Relaxed structures from a DFT study of an O vacancy near the interface of Al2O3 on In-terminated InAs(001)

They can include metastable forms and reference structures, such as a clean host or a free molecule. Learned potentials proposed many of the starting structures, and made any amorphous part.

A periodic cell (Al62As40H2In48O103), relaxed in r2SCAN:
255
Lattice="12.2171 0 0 0 12.2171 0 -0.1269 -0.2775 28.9809" pbc="T T T"
In 3.329 5.476 0.008
O 10.096 10.048 0.07
In 2.728 0.184 0.348
In 9.173 11.995 0.394
In 6.218 2.936 0.531
In 8.951 6.128 0.522
In 11.925 9.048 0.472
In 6.325 8.808 0.557
As 1.435 4.236 1.446
As 4.461 7.34 1.636
As 10.734 1.343 1.834
As 1.46 10.575 1.755
As 4.449 1.499 1.853
As 7.479 10.698 1.936
As 10.634 7.41 2.046
As 7.562 4.539 2.068
In 0.072 5.817 3.238
In 2.996 8.966 3.198
In 9.185 2.917 3.345
In 2.887 3.014 3.327
In 9.069 9.083 3.342
In 5.926 6.024 3.448
In 0.003 12.068 3.402
In 5.921 12.139 3.43
As 1.501 7.445 4.793
As 1.478 1.421 4.906
As 7.569 1.42 4.86
As 10.711 4.42 4.871
As 4.423 4.459 4.929
As 7.531 7.558 4.882
As 4.446 10.491 4.85
As 10.627 10.56 4.891
In 9.096 5.974 6.32
In 12.15 8.96 6.345
In 6.025 2.926 6.397
In 6.023 9.049 6.43
In 2.976 12.058 6.394
In 9.066 12.081 6.404
In 12.142 2.892 6.453
In 2.954 6.006 6.472
As 4.509 1.368 7.921
As 7.565 4.471 7.892
As 10.601 7.463 7.905
As 1.429 10.528 7.889
As 10.574 1.391 7.95
As 1.423 4.444 7.974
As 4.532 7.508 7.971
As 7.536 10.579 7.967
In 2.964 2.887 9.448
In 9.068 8.993 9.438
In 3.007 9.079 9.439
In 12.108 12.046 9.422
In 9.044 2.94 9.46
In 6.046 5.943 9.49
In 12.064 5.924 9.496
In 6.018 12.108 9.521
As 1.475 7.484 10.863
As 10.597 10.531 10.95
As 1.398 1.371 10.967
As 7.526 1.464 11.039
As 4.511 4.367 10.985
As 7.569 7.472 11.016
As 4.46 10.61 11.044
As 10.547 4.393 11.079
In 2.938 5.934 12.402
In 0.016 9.028 12.384
In 5.999 9.005 12.502
In 9.079 12.089 12.457
In 2.911 -0.06 12.58
In 12.081 2.812 12.571
In 9.078 5.985 12.63
In 5.971 2.906 12.661
As 4.359 7.497 13.918
As 10.818 7.5 13.911
As 7.474 10.653 13.937
As 1.44 4.401 13.988
As 1.344 10.61 14.033
As 10.609 1.23 14.167
As 4.409 1.384 14.238
As 7.414 4.541 14.204
In 9.2 9.158 15.163
In 8.724 2.587 15.35
In -0.002 5.927 15.524
In 2.904 9.136 15.518
In 3.14 3.255 15.611
In 5.669 5.991 15.67
H 8.2 7.723 15.656
In 5.848 11.863 15.706
In 11.935 11.767 15.82
O 7.159 1.321 16.011
O 4.715 10.068 16.137
O 10.976 9.93 16.275
O 3.967 4.992 16.556
O 10.849 5.088 16.711
O 1.351 6.676 17.021
O 6.361 7.51 16.975
O 3.757 7.673 17.135
O 1.24 0.061 17.231
Al 5.14 8.741 17.231
O 8.281 9.791 17.273
O 2.319 2.606 17.423
O 8.942 2.673 17.393
O 1.725 9.591 17.463
Al 2.999 6.085 17.638
O 9.741 7.712 17.574
Al 7.945 8.05 17.575
O 11.417 1.574 17.696
Al 9.77 5.926 17.709
Al 7.196 1.329 17.774
O 8.116 5.321 17.802
Al 10.726 9.184 17.85
O 5.96 0.054 17.946
Al 0.887 1.632 18.002
Al 1.303 8.051 18.139
O 8.615 0.445 18.422
Al 1.86 11.1 18.369
Al 8.179 3.756 18.543
Al 8.649 10.939 18.529
Al 9.951 1.718 18.645
O 5.715 9.599 18.617
O 6.677 2.779 18.709
O 10.406 10.652 18.801
O 11.985 8.474 18.936
O 2.564 4.856 19.014
Al 5.092 11.2 19.015
O 3.412 11.396 18.964
Al 2.82 3.108 19.069
O 2.423 7.345 19.301
O 7.603 7.683 19.337
O 5.486 5.118 19.431
O 9.979 5.891 19.453
O 1.478 2.097 19.685
O 9.124 2.966 19.836
Al 6.363 6.49 19.876
O 0.785 11.487 19.854
Al 5.758 3.528 20.04
O 8.028 10.227 19.971
O 4.189 2.625 20.114
Al 11.203 11.493 20.131
O 11.514 3.458 20.204
Al 6.572 9.15 20.214
O 10.619 0.92 20.251
O 0.205 6.232 20.361
O 5.268 7.807 20.351
Al 11.108 5.075 20.499
Al 1.885 5.665 20.47
Al 3.554 7.886 20.538
Al 11.631 7.861 20.602
Al 9.018 6.677 20.755
O 5.562 10.752 20.786
O 9.885 8.197 20.949
Al 0.586 2.779 21.18
O 7.447 6.083 21.234
Al 10.074 2.353 21.262
O 2.991 9.387 21.263
Al 1.603 -0.096 21.358
Al 8.936 9.757 21.44
O 3.065 6.5 21.51
O 10.623 10.55 21.525
O 3.357 0.031 21.61
O 5.948 1.074 21.628
Al 4.227 1.617 21.649
O 6.69 3.586 21.564
O 1.578 4.235 21.624
O 10.118 5.611 21.854
O 0.28 8.304 22.021
O 7.357 8.823 21.953
Al 4.115 10.61 21.953
O 1.017 1.328 22.146
Al 6.61 11.729 22.244
O 8.821 1.744 22.407
O 0.875 10.923 22.438
O 8.306 11.193 22.365
O 11.304 2.78 22.542
Al 1.683 9.337 22.534
Al 7.08 2.172 22.577
Al 7.072 5.17 22.698
O 3.887 2.668 22.96
O 5.267 5.18 22.981
Al 4.013 6.413 22.967
Al 11.456 10.783 23.086
O 4.817 7.925 23.158
O 5.39 10.923 23.198
Al 1.41 4.625 23.389
Al 6.528 8.172 23.398
Al 9.007 0.23 23.473
O 10.89 0.216 23.528
O 8.505 4.449 23.494
O 0.042 5.68 23.512
Al -0.017 1.604 23.614
Al 10.33 5.255 23.619
O 3.032 10.401 23.625
O 7.157 0.6 23.764
Al 0.003 7.532 23.841
Al 4.82 3.74 23.911
O 1.776 8.261 23.896
O 2.804 5.594 24.048
O 7.221 6.639 23.981
O 6.419 2.906 24.17
O 11.503 9.446 24.228
O 1.043 3.152 24.282
O 10.399 6.922 24.326
Al 4.284 11.33 24.462
O 6.583 9.092 24.988
O 8.945 11.405 24.996
O 4.534 0.716 25.053
Al 8.344 3.64 25.062
Al 2.672 9.213 25.111
O 10.112 4.149 25.241
O 0.697 0.899 25.251
Al 6.5 1.289 25.31
O 4.528 4.544 25.53
Al 7.517 10.479 25.542
Al 3.414 5.967 25.717
O 0.316 7.573 25.728
O 8.214 1.997 25.831
Al 7.347 6.429 25.774
O 3.578 7.775 25.793
O 4.212 10.187 25.812
Al 1.344 2.488 25.878
Al 11.957 9.351 25.96
O 7.304 4.641 26.144
Al 10.475 6.984 26.075
O 1.417 10.184 26.057
Al 5.22 8.442 26.203
O 6.468 11.749 26.215
O 5.851 6.858 26.544
O 8.763 7.141 26.528
O 11.356 11.018 26.525
Al 0.695 11.822 26.467
Al 4.138 1.42 26.632
O 5.691 2.274 26.701
O 2.811 2.425 26.719
Al 9.662 11.332 26.651
Al 10.926 4.024 26.795
Al 5.701 4.084 26.756
O 0.242 3.194 27.024
O 11.396 5.719 27.033
O 10.739 8.498 27.021
O 8.444 10.012 26.954
O 2.302 5.664 27.051
Al 5.14 10.996 27.132
Al 0.761 6.601 27.173
Al 8.789 1.68 27.5
O 5.534 9.412 27.737
O 4.086 0.008 27.752
O 10.123 2.772 27.799
Al 9.096 8.625 27.821
O 1.01 0.42 28.022
H 9.206 4.959 28.092
O 5.059 4.267 28.388
O 0.959 7.568 28.56
O 7.615 1.478 28.755
In 12.05 2.138 28.849
O 8.006 7.733 28.946

A periodic cell (Al62As40H2In48O103, charge +1, net moment 1 μB), relaxed in r2SCAN:
255
Lattice="12.2171 0 0 0 12.2171 0 -0.1269 -0.2775 28.9809" pbc="T T T"
In 3.318 5.449 0.044
In 2.639 0.15 0.367
In 11.74 9.32 0.409
In 6.164 2.891 0.545
In 6.289 8.791 0.498
In 8.961 6.108 0.572
In 8.992 12.145 0.584
As 1.382 4.25 1.441
As 4.436 7.351 1.644
As 1.386 10.594 1.806
As 10.706 1.445 1.866
As 4.399 1.464 1.852
As 10.586 7.564 1.986
As 7.435 10.614 1.983
As 7.525 4.524 2.059
In 0.049 5.934 3.18
In 2.975 8.989 3.212
In 2.866 3.032 3.319
In 9.175 2.992 3.407
In 5.903 6.031 3.444
In 5.903 12.141 3.447
In 12.182 12.127 3.427
In 9.036 9.081 3.464
As 1.489 7.474 4.803
As 7.566 1.431 4.859
As 1.47 1.456 4.919
As 4.413 4.463 4.927
As 10.726 4.522 4.862
As 7.497 7.536 4.927
As 4.427 10.511 4.87
As 10.619 10.597 4.925
In 6.026 2.94 6.4
In 12.149 2.959 6.443
In 9.104 6.003 6.371
In 12.157 8.995 6.371
In 2.974 12.097 6.414
In 9.064 12.117 6.432
In 2.956 6.022 6.469
In 6.017 9.077 6.45
As 4.532 1.385 7.942
As 10.599 1.43 7.941
As 7.576 4.472 7.904
As 10.62 7.496 7.937
As 1.446 10.555 7.906
As 1.446 4.466 7.987
As 4.54 7.519 7.971
As 7.553 10.593 7.981
In 3.04 9.105 9.439
In 12.126 12.081 9.427
In 6.056 -0.089 9.539
In 3.002 2.92 9.466
In 9.073 2.954 9.467
In 12.095 5.945 9.512
In 6.069 5.967 9.49
In 9.096 9.032 9.471
As 1.523 7.505 10.859
As 1.436 1.39 10.969
As 4.556 4.398 11.005
As 7.596 7.489 11.024
As 10.636 10.567 10.982
As 7.589 1.463 11.058
As 10.59 4.391 11.081
As 4.512 10.612 11.052
In 2.988 5.979 12.414
In 0.075 9.046 12.379
In 9.15 -0.087 12.524
In 6.035 9.007 12.533
In 2.967 -0.044 12.558
In 12.129 2.817 12.587
In 9.121 5.992 12.607
In 6.06 2.941 12.652
As 10.902 7.466 13.876
As 1.465 4.45 13.971
As 4.411 7.502 13.973
As 1.447 10.594 14.028
As 7.553 10.636 13.962
As 10.74 1.222 14.242
As 4.459 1.43 14.185
As 7.53 4.529 14.215
In 9.336 9.14 15.118
In 8.9 2.637 15.424
In 3.173 3.289 15.542
In 0.045 5.943 15.571
In 2.954 9.144 15.587
In 5.912 11.942 15.608
In 5.78 5.954 15.654
H 8.331 7.736 15.655
In 12.092 11.673 15.858
O 7.305 1.357 15.952
O 4.741 10.126 16.19
O 11.125 9.848 16.255
O 4.022 5.003 16.51
O 10.987 5.006 16.797
O 6.468 7.529 16.884
O 1.437 6.758 17.009
O 3.856 7.696 17.246
Al 5.252 8.746 17.192
O 1.406 0.057 17.297
O 8.633 9.711 17.343
O 2.334 2.659 17.358
O 9.025 2.65 17.494
Al 8.063 7.986 17.544
O 1.822 9.629 17.547
Al 3.078 6.108 17.585
O 9.845 7.594 17.583
Al 7.263 1.389 17.713
O 8.181 5.27 17.749
Al 9.848 5.842 17.746
O 5.903 0.207 17.782
Al 10.665 9.192 17.836
O 11.464 1.531 17.86
Al 0.947 1.631 17.972
Al 1.308 8.095 18.181
O 8.586 0.438 18.469
O 5.991 9.663 18.468
Al 1.972 11.107 18.495
O 6.706 2.839 18.639
Al 8.253 3.76 18.62
Al 8.79 10.952 18.567
Al 9.968 1.675 18.787
O 10.552 10.742 18.765
Al 5.265 11.216 18.824
O 11.968 8.492 18.94
Al 2.873 3.194 18.976
O 2.579 4.936 18.964
O 3.569 11.175 19.231
O 5.439 5.226 19.293
O 7.628 7.681 19.283
O 2.351 7.428 19.43
O 9.927 5.741 19.511
O 1.569 2.148 19.616
Al 6.337 6.567 19.815
Al 5.713 3.623 19.876
O 0.854 11.583 19.896
O 4.205 2.675 20.046
O 9.1 2.918 19.971
O 8.204 10.177 19.972
Al 6.691 9.191 20.14
Al 11.259 11.501 20.176
O 5.268 7.939 20.26
O 10.573 0.885 20.399
Al 1.909 5.781 20.432
O 0.158 6.197 20.394
O 11.478 3.365 20.486
Al 11.085 5.015 20.587
Al 11.678 7.888 20.615
Al 3.565 7.961 20.616
O 5.785 10.924 20.568
Al 9.028 6.591 20.833
Al 0.785 2.826 21.035
O 9.927 8.094 21.021
O 7.394 6.069 21.171
O 3.039 9.484 21.336
Al 4.135 10.899 21.296
Al 1.526 0.035 21.448
O 6.513 3.643 21.427
O 3.271 0.253 21.534
Al 10 2.298 21.473
O 1.675 4.264 21.539
O 3.135 6.507 21.524
Al 8.983 9.707 21.486
O 10.661 10.488 21.515
Al 4.271 1.766 21.677
O 5.956 1.134 21.867
O 10.018 5.432 21.932
O 7.368 8.789 21.884
O 0.397 8.321 21.996
O 0.783 1.46 22.134
O 0.844 10.997 22.427
Al 6.604 11.724 22.367
O 8.657 1.551 22.546
O 8.321 11.093 22.452
Al 7.099 2.436 22.58
Al 6.958 5.166 22.62
Al 1.751 9.433 22.655
O 3.664 2.791 22.929
O 5.09 10.932 22.862
O 10.92 2.976 22.969
Al 4.021 6.395 23.017
O 5.231 5.117 23.084
Al 11.449 10.807 23.085
O 4.862 7.866 23.207
Al 1.56 4.545 23.329
O 8.026 3.975 23.379
O 0.199 5.625 23.406
Al 6.562 8.191 23.357
O 10.839 0.22 23.525
Al 10.671 5.019 23.564
Al 8.976 0.076 23.661
Al 12.038 1.701 23.682
Al 0.066 7.506 23.748
O 7.28 6.583 23.84
O 1.791 8.19 23.939
O 2.733 10.427 23.857
Al 4.706 3.675 23.977
O 7.07 0.013 24.124
O 2.819 5.569 24.078
O 6.12 2.577 24.172
O 10.531 6.799 24.172
O 11.566 9.433 24.164
O 1.015 3.169 24.276
Al 4.173 11.239 24.3
O 6.613 9.2 24.864
Al 8.302 3.537 25.045
O 4.439 0.57 25.072
O 9.98 4.215 25.197
Al 2.649 9.181 25.19
O 9.099 11.277 25.233
O 0.619 0.933 25.268
Al 6.333 1.151 25.351
Al 7.433 10.698 25.485
O 4.445 4.517 25.603
Al 7.278 6.253 25.59
O 0.192 7.588 25.744
O 4.3 10.119 25.709
O 8.121 1.914 25.785
Al 3.336 5.955 25.762
O 3.578 7.731 25.839
Al 1.279 2.505 25.881
Al 10.516 6.996 25.895
Al 11.998 9.373 25.891
O 7.188 4.512 26.069
Al 5.238 8.474 26.096
O 1.443 10.133 26.188
O 8.759 6.866 26.286
O 5.971 6.942 26.442
O 11.411 10.998 26.445
Al 0.698 11.824 26.468
O 6.413 11.802 26.481
Al 4.013 1.311 26.629
O 2.753 2.408 26.704
O 10.382 8.669 26.734
O 5.571 2.176 26.766
Al 5.612 3.963 26.776
Al 10.82 4.065 26.772
Al 9.77 10.599 26.857
O 0.155 3.247 26.994
O 11.324 5.755 26.992
O 8.103 9.854 26.983
O 2.217 5.718 27.118
Al 5.041 10.938 27.137
Al 0.672 6.644 27.21
Al 8.697 1.671 27.438
Al 8.635 8.257 27.352
O 3.897 -0.105 27.729
O 10.033 2.746 27.701
O 5.378 9.341 27.747
O 0.95 0.451 28.031
H 9.256 4.95 28.134
O 5.04 4.252 28.415
O 0.69 7.787 28.462
O 10.114 10.398 28.67
O 7.618 1.423 28.772
In 11.987 2.141 28.8
O 7.948 7.638 28.824

A periodic cell (Al62As40H2In48O103, charge +2), relaxed in r2SCAN:
255
Lattice="12.2171 0 0 0 12.2171 0 -0.1269 -0.2775 28.9809" pbc="T T T"
O 10.106 9.675 0.026
In 3.39 5.205 0.074
In 6.247 2.47 0.332
In 6.236 8.623 0.313
In 2.689 12.178 0.288
In 9.132 11.554 0.381
In 8.973 6.015 0.453
In 11.883 8.937 0.84
As 1.463 4.064 1.495
As 4.493 7.157 1.585
As 10.722 1.065 1.651
As 4.475 1.215 1.802
As 7.638 4.202 1.779
As 1.546 10.41 1.854
As 7.409 10.358 1.91
As 10.617 7.137 2.138
In 9.239 2.667 3.221
In 3.107 8.762 3.249
In 2.981 2.81 3.308
In 0.129 5.594 3.331
In 6.033 5.757 3.262
In 9.043 8.871 3.403
In 0.008 11.941 3.383
In 5.979 11.93 3.418
As 7.612 1.257 4.798
As 10.706 4.171 4.829
As 4.514 4.302 4.847
As 1.54 7.289 4.796
As 7.532 7.282 4.842
As 10.644 10.403 4.85
As 1.517 1.262 4.872
As 4.506 10.324 4.869
In 9.139 5.772 6.308
In 12.182 8.828 6.338
In -0.025 2.726 6.446
In 6.079 2.771 6.357
In 3.036 5.841 6.429
In 6.081 8.848 6.41
In 3.013 11.909 6.387
In 9.107 11.942 6.379
As 4.551 1.242 7.888
As 10.608 1.248 7.933
As 1.477 4.308 7.925
As 7.592 4.312 7.881
As 10.629 7.315 7.862
As 1.455 10.403 7.872
As 7.579 10.429 7.918
As 4.566 7.361 7.951
In 3.021 2.779 9.43
In 9.12 8.876 9.411
In 3.055 8.967 9.409
In 12.15 11.932 9.422
In 9.098 2.817 9.453
In 6.092 5.821 9.477
In 12.123 5.803 9.455
In 6.079 11.989 9.483
As 1.513 7.385 10.821
As 1.429 1.292 10.945
As 10.637 10.419 10.94
As 7.575 1.351 11.021
As 4.532 4.292 10.977
As 7.604 7.38 10.985
As 4.505 10.515 11.004
As 10.595 4.302 11.05
In 2.967 5.881 12.402
In 0.062 8.914 12.36
In 6.035 8.917 12.476
In 9.138 11.998 12.459
In 2.975 12.095 12.53
In 12.135 2.751 12.569
In 6.04 2.853 12.619
In 9.14 5.926 12.592
As 10.85 7.443 13.918
As 4.374 7.464 13.919
As 7.52 10.557 13.914
As 1.403 4.427 13.997
As 1.421 10.518 13.98
As 10.7 1.142 14.174
As 4.425 1.385 14.166
As 7.49 4.494 14.163
In 9.286 9.142 15.194
In 8.823 2.549 15.307
In 3.176 3.295 15.514
In 0.017 5.968 15.626
In 5.773 5.991 15.616
In 2.924 9.113 15.562
In 5.898 11.893 15.574
H 8.403 7.654 15.745
In 12.087 11.652 15.785
O 7.228 1.329 15.902
O 4.694 10.142 16.149
O 11.095 9.864 16.304
O 4.005 5.034 16.478
O 6.42 7.606 16.809
O 1.417 6.855 17.026
O 11.074 5.195 17.05
O 3.803 7.741 17.221
Al 5.201 8.79 17.179
O 8.32 9.836 17.211
O 1.319 0.133 17.26
O 2.303 2.736 17.335
O 8.874 2.699 17.375
Al 3.052 6.141 17.532
Al 7.985 8.069 17.55
O 1.797 9.712 17.584
Al 7.203 1.447 17.672
O 9.794 7.794 17.729
O 5.862 0.233 17.754
O 11.394 1.696 17.767
O 8.214 5.423 17.785
Al 0.875 1.733 17.899
Al 9.858 6.026 17.894
Al 10.789 9.248 17.927
Al 1.34 8.168 18.236
O 8.544 0.502 18.419
Al 8.167 3.853 18.507
Al 8.682 10.995 18.466
Al 1.9 11.216 18.487
O 6.633 2.901 18.637
O 5.738 9.682 18.56
Al 9.894 1.785 18.684
O 10.449 10.792 18.738
Al 5.18 11.311 18.83
O 2.557 5.041 18.945
Al 2.807 3.291 18.962
O 12.025 8.597 19.078
O 5.474 5.301 19.341
O 7.475 7.787 19.258
O 3.48 11.356 19.281
O 2.371 7.516 19.484
O 1.483 2.225 19.556
O 9.952 5.961 19.648
O 9.101 3.086 19.82
Al 5.685 3.689 19.934
Al 6.334 6.632 19.938
O 8.124 10.214 19.892
O 0.753 11.683 19.862
O 4.108 2.833 20.09
Al 6.619 9.25 20.145
Al 11.151 11.632 20.115
O 10.537 1.038 20.302
O 11.423 3.51 20.533
Al 1.962 5.863 20.477
O 0.213 6.356 20.54
O 5.269 7.992 20.485
Al 11.133 5.179 20.64
O 5.718 11.089 20.572
Al 3.554 8.057 20.653
Al 11.658 8.021 20.771
Al 0.735 2.914 20.977
Al 9.081 6.664 21.053
O 9.895 8.225 21.134
Al 4.033 11.1 21.237
O 7.428 6.168 21.276
O 3.019 9.608 21.34
Al 1.413 0.145 21.408
Al 9.965 2.489 21.355
Al 8.901 9.856 21.444
O 6.421 3.763 21.527
O 1.714 4.289 21.451
O 10.584 10.647 21.49
O 3.14 0.433 21.576
O 3.159 6.616 21.605
Al 4.093 1.992 21.738
O 5.742 1.328 21.817
O 7.354 8.89 21.92
O 10.107 5.52 22.047
O 0.698 1.576 22.107
O 8.154 11.301 22.244
O 8.623 1.775 22.323
O 0.288 8.443 22.252
Al 6.439 11.914 22.252
O 0.804 11.072 22.391
Al 1.75 9.511 22.647
Al 6.982 2.485 22.677
Al 6.891 5.237 22.696
O 4.942 11.096 22.846
O 3.456 3.119 22.992
O 10.897 3.134 23.022
Al 11.391 11.002 23.054
O 5.18 5.408 23.174
Al 3.806 6.747 23.25
Al 1.872 4.337 23.322
Al 8.868 0.282 23.386
O 10.754 0.431 23.402
O 0.463 5.488 23.415
Al 6.679 8.231 23.415
O 7.934 4.023 23.477
Al 10.894 4.965 23.582
O 2.204 8.009 23.639
Al 11.974 1.813 23.683
O 4.943 8.024 23.727
O 7.057 0.526 23.823
Al 0.408 7.276 23.772
O 7.385 6.642 23.923
O 2.515 10.423 24.003
Al 4.602 3.976 24.051
O 5.898 2.747 24.223
O 10.865 6.795 24.2
O 1.028 3.1 24.32
O 2.952 5.519 24.279
Al 4.012 11.266 24.296
O 11.27 9.969 24.419
O 6.815 9.187 24.933
O 8.985 11.352 24.861
O 4.383 0.603 25.059
Al 8.371 3.693 25.104
Al 6.267 1.231 25.244
Al 2.419 9.071 25.247
O 10.034 4.385 25.287
O 0.433 0.94 25.372
O 0.782 7.85 25.599
O 4.353 10.143 25.602
Al 7.561 10.627 25.613
Al 7.243 6.352 25.694
Al 5.163 8.485 25.733
Al 10.153 10.315 25.75
O 8.123 2.041 25.753
O 4.466 4.434 25.79
Al 10.389 6.904 25.834
Al 1.242 2.475 25.946
Al 3.697 6.053 25.977
O 3.454 7.837 25.984
O 7.258 4.591 26.215
O 5.629 6.792 26.22
O 6.461 11.805 26.277
O 8.718 7.035 26.381
O 1.514 10.252 26.402
O 10.594 8.545 26.524
Al 0.596 11.827 26.55
Al 4.011 1.274 26.649
Al 0.067 9.212 26.719
O 2.721 2.328 26.772
Al 5.702 3.894 26.842
O 11.557 5.883 26.825
O 5.634 2.085 26.867
Al 10.895 4.173 26.873
O 8.604 10.037 26.911
O 11.363 10.905 26.911
Al 0.912 6.714 27.043
Al 5.121 10.893 27.005
O 0.212 3.321 27.094
O 2.413 5.783 27.259
Al 8.721 1.774 27.354
O 5.611 9.306 27.532
O 4.014 -0.171 27.714
O 10.1 2.714 27.679
Al 9.059 8.494 27.675
H 9.668 5.02 28.035
O 1.006 0.445 28.083
O 0.57 8.113 28.082
O 5.134 4.092 28.497
O 7.881 0.921 28.571
O 7.954 7.527 28.752
In 12.076 2.109 28.855
